First-principles data

We ran HSE06 on a Mnᵢ center in cassiterite (SnO₂) (in the lowest form on its migration path) (remark: the supercell may bias an open shell's anisotropy; not checked against measurements) and found that its lowest principal value of the elastic dipole tensor for q = +3, E_F = E_VBM (positive = expansive) is 7.6 eV, its P_2 (principal elastic dipole components ordered P_1 ≤ P_2 ≤ P_3, positive = expansive), q = +3, E_F = E_VBM is 11.5 eV and its maximum principal elastic dipole, charge +3, E_F − E_VBM = 0 (positive for expansion) is 18.5 eV. We ran DD-r2SCAN on the V_O-V_Hf associate in monoclinic HfO₂ (P2₁/c, no. 14) (in its lowest form at each charge) (remark: the supercell may bias an open shell's anisotropy; a doubtful electronic state; not checked against measurements) and found that its lowest principal value of the elastic dipole tensor for q = -3, E_F = E_VBM (positive = expansive) is 1.9 eV, its P_2 (principal elastic dipole components ordered P_1 ≤ P_2 ≤ P_3, positive = expansive), q = -3, E_F = E_VBM is 6.1 eV and its maximum principal elastic dipole, charge -3, E_F − E_VBM = 0 (positive for expansion) is 18.1 eV. We ran DD-r2SCAN on a C_Si center in quartz (SiO₂) (P3₂21, no. 154) (in its lowest form at each charge) (remark: the supercell may bias an open shell's anisotropy; not checked against measurements) and found that its lowest principal value of the elastic dipole tensor for q = +1, E_F = E_VBM (positive = expansive) is -7.2 eV, its P_2 (principal elastic dipole components ordered P_1 ≤ P_2 ≤ P_3, positive = expansive), q = +1, E_F = E_VBM is -5.6 eV and its maximum principal elastic dipole, charge +1, E_F − E_VBM = 0 (positive for expansion) is 2.6 eV. We ran r²SCAN on the V_N-V_Ga associate in hexagonal GaN (in its lowest form at each charge) (remark: not checked against measurements) and found that its lowest principal value of the elastic dipole tensor for q = -2, E_F = E_VBM (positive = expansive) is -5.9 eV, its P_2 (principal elastic dipole components ordered P_1 ≤ P_2 ≤ P_3, positive = expansive), q = -2, E_F = E_VBM is -5.9 eV and its maximum principal elastic dipole, charge -2, E_F − E_VBM = 0 (positive for expansion) is 2.2 eV.